DFT-PBE gives CdPb$_{2}$SeTe$_{2}$ (space group I4mm, tetragonal) an energy of formation of -0.39 eV/atom.
DFT-PBE gives Pb3ZrTi2O9 (space group Cmm2) (+3.6% uniaxial strain along [010]) a volume of 14.1 Å³/atom.
GW (G0W0@PBE) predicts that S$_{4}$SnZr (space group P3m1, trigonal) has a calculated band gap of 1.89 eV.
SevenNet-l3i5 (machine-learned potential) gives CGeSn$_{2}$ (space group P$\bar{4}$m2, tetragonal) a lowest optical phonon at the zone centre (negative if imaginary) of 72.96 cm⁻¹.